[DFT-r2SCAN] Ta6Mo3Ir (space group P21/m): volume = 16.7 Å³ per atom
[DFT-r2SCAN] LaPd4In6 (space group I-42m): electrons per atom (filled shells, In 5s) = 1.2, band centre from the Fermi level (filled shells, In 5s) = -5.42 eV, electrons per atom (filled shells, In 5p) = 1.9, band centre from the Fermi level (filled shells, In 5p) = -2.70 eV
[r2SCAN+rVV10] Na3Ce2ZrSe6 (space group C2/m): theoretical least direct gap = 0.16 eV
[DFT-HSE06] Ga4Bi3As (space group R3m): theoretical band gap with spin-orbit coupling = 0.00 eV
[DFT-r2SCAN] NaHF2 (space group R-3m): mean Bader charge (Na) = 0.91 e, mean Bader charge (H) = 0.74 e, mean Bader charge (F) = -0.82 e
[DFT-r2SCAN] AgS (space group Cmcm): theoretical band gap = 0.00 eV
[DFT-r2SCAN] VRuRhGe (space group I-4m2): reflectance (450 nm) = 62 %, reflectance (550 nm) = 59 %, reflectance (633 nm) = 56 %, reflectance (650 nm) = 56 %
[DFT-r2SCAN] SrYAl (space group Cmcm): magnetisation = 0.093 T, spin polarisation at Fermi level = 16 %